Task: estimate the LDA result for CdBi2Te2Se2 (C2, #5).
Answer: arithmetic mean of the Voigt and Reuss shear moduli 14.78 GPa, Young's modulus E in the Hill approximation 39.30 GPa, isotropic Poisson ratio (VRH) 0.330, longitudinal acoustic velocity (polycrystalline average) 2.782 km s⁻¹, isotropic aggregate VS 1.402 km s⁻¹ and elastic-constant Debye temperature TD 151.0 K

Task: estimate the r2SCAN result for WNbSi4 (P4/nmm, #129).
Answer: mean atomic volume 14.0 A^3/atom

Q: What does AM05 give for SrRu2SiGe (I4mm, #107)?
A: The density of states N(E) averaged over approximately EF ± 0.4 eV is 0.468 states/eV per atom and the ΔE_mix vs. I4/mmm SrRu2Ge2 and I4/mmm SrRu2Si2 is -3.889 meV per atom.

Q: What does PET-OMat-S (machine-learned potential) give for CuAg3 (P-6m2, #187)?
A: The min. optical phonon freq. at Γ (imag. as negative) is 46.36 cm⁻¹.

Task: estimate the BLYP result for Li3AgCl4 (R3m, #160) ((0001)-plane biaxial strain: -1%).
Answer: mean atomic volume 24.2 A^3/atom

Task: estimate the SevenNet-l3i5+D3(BJ) (machine-learned potential) result for ZnIn2O4 (zinc indate) (R3m, #160).
Answer: mean atomic volume 13.4 A^3/atom

Task: estimate the r2SCAN+rVV10 result for Ca2PbCl6 (C2/m, #12).
Answer: volumetric mass density 3.431 g/cm³, mean distance to the closest neighbouring atom 2.796 Å, a-axis length 15.96 Å, lattice parameter b 4.368 Å, unit-cell edge length c 7.049 Å and angle β between the conventional lattice vectors a and c 99.89 degrees

Task: estimate the optB88-vdW result for ZnIn4Sb4S (R3m) (remark: doubtful: it includes the strain energy of another functional's geometry).
Answer: ΔEf -0.15 eV/atom